With r²SCAN+rVV10, we obtain for Bi3 La7 N2 [I4/mmm, tetragonal] a mean Bader effective charge Q$_B$ of La of 1.27 e, a mean Bader effective charge Q$_B$ of Bi of -1.76 e and a mean Bader effective charge Q$_B$ of N of -1.81 e.